{"formula": "tetragonal Sc2MnGe2", "sg": "P4/mbm", "xc": "PBEsol", "remark": "not the ground state", "density of electronic states g(E) within roughly 0.4 eV on either side of the Fermi level [states/eV per atom]": 0.777, "spin polarisation of the electronic states near the Fermi level [%]": -27.83, "max. atomic spin moment m_s [μ_B]": 2.571}
{"formula": "tetragonal Ta3WMn2", "sg": "P4/mmm", "xc": "PBEsol", "remark": "without LO-TO splitting", "top zone-centre optical mode [cm^-1]": 291}
{"formula": "tetragonal HfRu2In", "sg": "P4/mmm", "case": "neutral vacant Hf site (Va_Hf), supercell size: 32 atoms", "xc": "MS0", "density of electronic states g(E) within roughly 0.4 eV on either side of the Fermi level [states/eV per atom]": 0.779}
{"formula": "tetragonal Mn2Au3Al", "sg": "P4mm", "xc": "PBEsol+DMFT", "maximum long-time d-shell magnetic moment in the paramagnetic phase [μ_B]": 3.855, "instantaneous d-shell moment (maximum over sites) [μ_B]": 3.939}
{"formula": "orthorhombic V2NbMoTe8", "sg": "Pmm2", "case": "neutral vanadium self-interstitial, supercell size: 24 atoms", "xc": "r2SCAN+rVV10", "remark": "doubtful", "maximum change in position of a host atom [Å]": 0.341}
{"formula": "BaAgBi", "sg": "P4/nmm", "case": "(100) surface, 12.4 Å film", "xc": "r2SCAN+D3(BJ)-ATM", "E_surf [J m⁻²]": 0.68}
{"formula": "orthorhombic Ru3PdAl4", "sg": "Pmmm", "case": "neutral vacant Al site (Va_Al) (next to 6 Al, 2 Pd and 6 Ru), 32-atom supercell, elemental reference states", "xc": "PET-MAD-S 1.6 (machine-learned potential)", "defect formation energy [eV]": 4.31}
{"formula": "LaAt3", "sg": "Cmcm", "xc": "PET-MAD-S 1.6+D3(BJ) (machine-learned potential)", "remark": "without LO-TO splitting", "top zone-centre optical mode [cm^-1]": 127}
{"formula": "tetragonal Mo3Cr4(110) surface", "sg": "I4/mmm", "case": "4.2 Å thick film", "xc": "HSE06", "remark": "doubtful: it includes the strain energy of another functional's geometry", "E_surf [J m⁻²]": 3.18}
{"formula": "TaPd5Al", "sg": "P4/mmm", "case": "neutral Pd-on-Ta antisite, 28-atom cell", "xc": "r2SCAN", "mean outward relaxation of the nearest neighbours around the defect [Å]": 0.021, "maximum change in position of a host atom [Å]": 0.056}
{"formula": "BaSrGa4O8", "sg": "Imm2", "xc": "HSE06", "calculated widest DOS gap near the Fermi level E_F [eV]": 4.943, "calculated energy separation between the highest filled and lowest empty states [eV]": 4.943}
{"formula": "tetragonal Ta4NiP", "sg": "P4/mcc", "xc": "HSEsol", "density of electronic states g(E) within roughly 0.4 eV on either side of the Fermi level [states/eV per atom]": 0.503}
{"formula": "Mo2SSe2Te", "sg": "P-6m2", "case": "neutral S vacancy, 36-atom cell", "xc": "N12", "remark": "doubtful: the moment doesn't fit the electron count, so bands are partly filled on this k-mesh", "cell spin magnetic moment [μ_B]": 0.857, "max. atomic spin moment m_s [μ_B]": 0.200}
{"formula": "trigonal CaZn2P2", "sg": "P-3m1", "case": "neutral antisite Ca on the Zn sublattice (Ca_Zn), 30-atom supercell, elemental reference states", "xc": "LDA", "remark": "doubtful: it includes the strain energy of another functional's geometry", "defect formation energy [eV]": -0.88}
{"formula": "orthorhombic NpSb2", "sg": "Cmce", "xc": "SOGGA", "net magnetization [μB per atom]": 1.24}
{"formula": "tetragonal Ba2LiAg3In4", "sg": "P-4m2", "xc": "LDA", "remark": "doubtful: it includes the strain energy of another functional's geometry", "enthalpy of formation [eV atom⁻¹]": -0.30}
{"formula": "monoclinic TaNb2MoAs8", "sg": "Pm", "xc": "PET-OMat-S (machine-learned potential)", "v_t (polycrystal) [km s⁻¹]": 3.115, "Debye temperature Θ_D from the average sound velocity [K]": 390.5}
{"formula": "Al7P4Sb2As", "sg": "P1", "xc": "PBEsol", "mean clamped-ion dielectric constant": 9.870, "n_∞ (orientational average)": 3.142}
{"formula": "monoclinic NiNb2S4Se2", "sg": "C2/m", "xc": "SG4", "density of electronic states g(E) within roughly 0.2 eV on either side of the Fermi level [states/eV per atom]": 0.199}
{"formula": "cubic Sr2Ca6Ir(111) surface", "sg": "Fm-3m", "case": "19.5 Å thick film", "xc": "r2SCAN", "average nearest-neighbor distance [Å]": 3.036, "film thickness (nucleus to nucleus) [Å]": 16.40, "shortest interatomic contact [Å]": 2.731}
{"formula": "defect chalcopyrite MnGa2S4", "xc": "r2SCAN", "max. atomic spin moment m_s [μ_B]": 4.364}
{"formula": "trigonal In4N3P", "sg": "P3m1", "case": "neutral vacant In site (Va_In) (site 2 of 4), 32-atom supercell, elemental reference states", "xc": "r2SCAN", "defect formation energy [eV]": 5.27}
{"formula": "Zn2Si3O8", "sg": "C2/m", "xc": "r2SCAN", "cell length a [Å]": 11.41, "unit-cell parameter b [Å]": 2.755, "lattice parameter c [Å]": 9.560}
{"formula": "monoclinic Ti4W(010) surface", "sg": "P2_1/m", "case": "9.1 Å thick film", "xc": "HSE06", "work function Φ [eV]": 4.51}
{"formula": "monoclinic V6Mo2Mn", "sg": "C2/m", "xc": "MACE-MPA-0 (machine-learned potential)", "K_0 [GPa]": 217}
{"formula": "monoclinic Ti2Sn3S4Se6", "sg": "Cm", "case": "two-dimensional (2D) nanosheet, layer count 2", "xc": "HSE06+D3(BJ)", "calculated direct band gap [eV]": 1.261}
{"formula": "RhCo8S8", "sg": "I4/mmm", "xc": "LDA", "density of electronic states g(E) within roughly 0.4 eV on either side of the Fermi level [states/eV per atom]": 0.442}
{"formula": "monoclinic Ta2MoGe2Si4(001) surface", "sg": "C2", "case": "13.2 Å thick film", "xc": "HSE06", "calculated energy gap [eV]": 0.00}
{"formula": "tetragonal AuCuIn4", "sg": "P4/mmm", "case": "neutral vacant Cu site (Va_Cu), supercell size: 24 atoms", "xc": "vdW-DF2", "density of electronic states g(E) within roughly 0.4 eV on either side of the Fermi level [states/eV per atom]": 0.369}
{"formula": "tetragonal InSn2Sb3", "sg": "I4/mmm", "case": "Te substitutional on Sb (Te_Sb) (next to 1 In and 5 Sn), 1 of 15 replaced", "xc": "PBEsol", "substitutional energy [eV]": -0.49}
{"formula": "Hf2ZnN", "case": "thin film exposing the (11-20) face, thickness t ≈ 10 Å (ordered-cell indices)", "xc": "PBEsol", "work function Φ [eV]": 3.41}
{"formula": "trigonal Fe6Co5Ni(10-10) surface", "sg": "P-3m1", "case": "10.3 Å thick film", "xc": "r2SCAN", "E_surf [J m⁻²]": 2.75}